Computed values

- W on GaP(110): DFT (r2SCAN) interface energy 1.73 J/m²
- Os on ZnS(110): DFT (r2SCAN) interface energy 2.34 J/m²
- TiAl on BP(001): DFT (r2SCAN) interface energy 0.881 J/m²
- cobalt disilicide deposited on InGaAs2(110): DFT (r2SCAN) interface energy 1.49 J/m²